Simulation summary

Q: What does HSE06+D3 give for Hf1 S2 (R-3m) (external pressure of 1 GPa)?
A: The lowest ω<sub>opt</sub>(Γ) (< 0 if imaginary) is 161.1 1/cm.

Task: estimate the SOGGA result for Sr2CaTe3 (P-3m1).
Answer: lowest ω<sub>opt</sub>(Γ) (< 0 if imaginary) 67.32 1/cm, direction-averaged optical dielectric constant 6.612, n<sub>avg</sub> (long-wavelength limit, mean over directions) 2.571 and birefringence Δn (n<sub>e</sub> − n<sub>o</sub>) 0.003

Task: estimate the r2SCAN result for Cd2 Mg2 Se3 Te1 (Pm).
Answer: lowest ω<sub>opt</sub>(Γ) (< 0 if imaginary) 31.74 1/cm, direction-averaged optical dielectric constant 5.444 and n<sub>avg</sub> (long-wavelength limit, mean over directions) 2.333

Task: estimate the r2SCAN result for Mg1 S1 Te3 Zn3 (Amm2).
Answer: lowest ω<sub>opt</sub>(Γ) (< 0 if imaginary) 41.90 1/cm

Task: estimate the PBEsol result for Ni1 Rh1 Ta1 Zn1 (I-4m2).
Answer: lowest ω<sub>opt</sub>(Γ) (< 0 if imaginary) 136.9 1/cm

Q: What does PBEsol give for ordered Ge<sub>0.375</sub>Si<sub>0.625</sub> (R3m)?
A: The lowest ω<sub>opt</sub>(Γ) (< 0 if imaginary) is 58.33 1/cm.

Task: estimate the MACE-MPA-0 (machine-learned potential) result for ordered Sn<sub>0.6</sub>Si<sub>0.3</sub>Ge<sub>0.1</sub> (R3m) (uniaxial strain ε = +0.5% along [11-20]).
Answer: lowest ω<sub>opt</sub>(Γ) (< 0 if imaginary) 25.55 1/cm

Q: What does r2SCAN give for O3 Pb1 Ta1 (Pm-3m)?
A: The lowest ω<sub>opt</sub>(Γ) (< 0 if imaginary) is 51.48 1/cm.

Task: estimate the MACE-MPA-0 (machine-learned potential) result for Mn3 Rh1 (Pm-3m) ((001) plane strained biaxially by +2.25%).
Answer: lowest ω<sub>opt</sub>(Γ) (< 0 if imaginary) 115.9 1/cm

Task: estimate the PBEsol result for ordered Sn<sub>0.3</sub>Si<sub>0.7</sub> (I-4m2) ((001) plane strained biaxially by -0.5%).
Answer: lowest ω<sub>opt</sub>(Γ) (< 0 if imaginary) 28.57 1/cm

Q: What does PBEsol give for CdZn2Se2Te (Cmc21)?
A: The lowest ω<sub>opt</sub>(Γ) (< 0 if imaginary) is 38.67 1/cm.

Task: estimate the HSE12s result for Al1 Ca1 La2 O1 (P4/mmm).
Answer: lowest ω<sub>opt</sub>(Γ) (< 0 if imaginary) 89.47 1/cm

Task: estimate the r2SCAN result for Cu3Au-type Pt<sub>3</sub>Cd.
Answer: lowest ω<sub>opt</sub>(Γ) (< 0 if imaginary) 110.9 1/cm

Task: estimate the SevenNet-l3i5 (machine-learned potential) result for Co3 Cu1 Nb2 (R-3m).
Answer: lowest ω<sub>opt</sub>(Γ) (< 0 if imaginary) 43.72 1/cm

Task: estimate the r2SCAN result for Ni2 Sn1 Zr2 (Cmmm) ((010) plane strained biaxially by -0.75%).
Answer: lowest ω<sub>opt</sub>(Γ) (< 0 if imaginary) 95.53 1/cm

Q: What does r2SCAN+D3(BJ) give for Kr (P63/mmc) (at 3 GPa)?
A: The lowest ω<sub>opt</sub>(Γ) (< 0 if imaginary) is 46.72 1/cm.